Calculated properties

Task: estimate the r2SCAN meta-GGA result for Ca₇Mn₁₆SiAs₁₆ [Cm].
Answer: density 4.63 g/cm³, energy above competing phases 54 meV/atom and cohesive energy 3.72 eV/atom

Measurements on Si0.5Ge0.5 (alloy, amorphous) find an optical gap of 1.45 eV (film, hydrogenated a-Si,Ge:H, about 50 at.% Ge, glow discharge, Tauc plot).
Task: estimate the HSE06 hybrid DFT result for 2H-GeSi.
Answer: calculated least direct gap 1.12 eV and calculated band gap with spin-orbit coupling 0.89 eV

Q: What does r2SCAN meta-GGA give for α-Mg₂V₂O₇ [P2₁/c]?
A: The energy of a vacancy of O in a face is 3.86 eV.

Q: What does HSE06 with spin-orbit coupling where it matters, at 300 K give for chalcopyrite MgGeAs₂?
A: The density-of-states mass of the holes in HSE06 is 0.32 mₑ.

Task: estimate the r2SCAN meta-GGA result for FeCo₇ [Fm-3m].
Answer: bulk modulus 206 GPa

Task: estimate the the study of a defect (r²SCAN+rVV10, along one configuration coordinate) result for C substituting for N (C_{N}) in Ga₂AlN₃ [Cmc2₁].
Answer: defect's Huang-Rhys factor 8.8 and room-temperature width of the acceptor's emission band 0.50 eV

Task: estimate the G₀W₀@r²SCAN (with r²SCAN's spin-orbit coupling added) result for In₅O₅(OH)Cl₄ [P2₁/m].
Answer: calculated least direct gap by G0W0 with spin-orbit coupling 4.09 eV and calculated excess of the least direct gap over the band gap by G0W0 with spin-orbit coupling 0.35 eV

Task: estimate the r2SCAN meta-GGA result for Nb₇Pd₁₄PtAu₅ [Cm].
Answer: shear modulus 56 GPa and Young's modulus 154 GPa